First-principles data

Within r²SCAN+rVV10, RuO4 adsorbed on hydroxylated rutile SnO2(110), with 4.7 terminal OH and 4.7 bridging OH per nm² (1.29 nm² supercell) (remark: sensitive to the slab's thickness) is found to have a change in the cell's dipole moment on adsorption (positive if its positive end points outward) of -0.06 e Å, a zero-point correction to the adsorption energy of 0.02 eV and a harmonic entropy of adsorption (250 °C, 1 bar) of -139 J/(mol K).
Within transition-state theory on optB88-vdW//r²SCAN+rVV10, the reaction Hf(MeCp)2Me2 → C14H19Hf* + H* (by C-H scission; Hf(MeCp)2Me2 = dimethylbis(methylcyclopentadienyl)hafnium) at a full inhibitor layer of acetylacetone (enol) (bound by Hacac → C5H7O2* + ½ H2; 2.7 per nm²), less one molecule per cell, on clean (110) facet of W (supercell area 1.48 nm², p_gas = 10 Pa) (remark: not checked against measurements; with estimated vibrations) is found to have a Arrhenius activation energy of the reaction from the adsorbed state (250 °C) of 0.79 eV, a log10 of the rate constant of the reaction from the adsorbed state in s⁻¹ (250 °C) of 5.5, a log10 of the reverse rate constant in s⁻¹ (250 °C) of 2.9 and a log10 of the reaction probability per collision (250 °C) of -0.3.
Within transition-state theory on optB88-vdW//r²SCAN+rVV10, the reaction Mo(CO)6 → Mo(CO)5* + CO* at a full inhibitor layer of ethanol (bound by EtOH → C2H5O* + ½ H2; 6.7 per nm²) on clean TiN(100) surface (supercell area 1.78 nm², p_gas = 10 Pa) (remark: not checked against measurements; from a constrained structure, not a true saddle; its electronic state is in doubt; the product can fall back, so it assumes a further step that takes 1 s; with estimated vibrations) is found to have a log10 of the net rate per site in s⁻¹, ignoring competing reactions (150 °C) of -20.5, a log10 of the net rate per site in s⁻¹, ignoring competing reactions (250 °C) of -19.6 and a log10 of the net rate per site in s⁻¹, ignoring competing reactions (350 °C) of -18.9.
The reaction [C6H6N]* + Hf(OiPr)4 → OiPr* + [C6H6N]Hf(OiPr)3 (Hf(OiPr)4 = tetraisopropoxohafnium) at a full inhibitor layer of aniline (bound by aniline + OH* → C6H6N* + H2O; 4.2 per nm²), less one molecule per cell, on amorphous HfO2 with 6.7×10¹⁴ OH/cm² (supercell area 1.19 nm², p_gas = 10 Pa) was studied in transition-state theory on HSE06-D3(BJ)//r²SCAN+rVV10 (remark: not checked against measurements; crowded by its periodic images; from a constrained structure, not a true saddle; one patch of a glass that a learned potential made; with estimated vibrations), where its Arrhenius activation energy of the reaction from the adsorbed state (250 °C) equals 0.72 eV and its log10 of the rate constant of the reaction from the adsorbed state in s⁻¹ (250 °C) equals 2.2.
Within transition-state theory on r²SCAN+rVV10, the reaction Ru(acac)3 → Ru(acac)2* + acac* (Ru(acac)3 = tris(acetylacetonato)ruthenium) at a full inhibitor layer of acetic acid (bound by AcOH → C2H3O2* + ½ H2; 7.6 per nm²) on clean (0001) facet of Ru (supercell area 1.57 nm², p_gas = 10 Pa) (remark: not checked against measurements; a surface atom is drawn up, over an unknown barrier; from a constrained structure, not a true saddle; with estimated vibrations) is found to have a log10 of the prefactor of the reaction from the adsorbed state in s⁻¹ (250 °C) of 8.6 and a log10 of the rate constant of the reaction from the adsorbed state in s⁻¹ (250 °C) of -46.8.
Within r²SCAN+rVV10, tetrakis(dimethylamido)hafnium adsorbed on a full inhibitor layer of aniline (bound by aniline → C6H6N* + H*; 2.7 per nm²), less one molecule per cell, on bare amorphous Al2O3 (1.11 nm² cell) (remark: one patch of a glass that a learned potential made) is found to have a shortest distance from the molecule's H to the surface's Al of 2.50 Å, a height of the precursor's Hf above the undisturbed layer's top heavy atom of -0.8 Å and a net Bader charge of the adsorbed molecule of 0.01 e.
Within transition-state theory on r²SCAN+rVV10, the reaction MoO2Br* + H2 → MoHO2* + HBr on Cu2O(100) with 5.6 μ-OH/nm² (a copper native-oxide model) bearing the O-MoO2Br* product of O-H* + MoO2Br2 → O-MoO2Br* + HBr (supercell area 1.43 nm², p_gas = 10 Pa) (remark: not checked against measurements) is found to have a log10 of the net rate per site in s⁻¹, ignoring competing reactions (150 °C) of -13.2, a log10 of the net rate per site in s⁻¹, ignoring competing reactions (250 °C) of -10.2, a log10 of the net rate per site in s⁻¹, ignoring competing reactions (350 °C) of -8.1 and a log10 of the net rate per site in s⁻¹, ignoring competing reactions (450 °C) of -6.6.
The reaction O-H* + CoCp(CO)2 → O-Co(CO)2* + CpH (CoCp(CO)2 = dicarbonyl(cyclopentadienyl)cobalt) at a full inhibitor layer of acetic acid (bound by AcOH + OH* → C2H3O2* + H2O; 3.4 per nm²) on amorphous SiO2 with 4.1×10¹⁴ OH/cm² (supercell area 1.45 nm², p_gas = 10 Pa) was studied in transition-state theory on ωB97M-V//r²SCAN+rVV10 (remark: not checked against measurements; from a constrained structure, not a true saddle; one patch of a glass that a learned potential made; the slab has a lower form; with estimated vibrations), where its log10 of the net rate per site in s⁻¹, ignoring competing reactions (150 °C) equals -29.3, its log10 of the net rate per site in s⁻¹, ignoring competing reactions (250 °C) equals -23.8 and its log10 of the net rate per site in s⁻¹, ignoring competing reactions (350 °C) equals -20.0.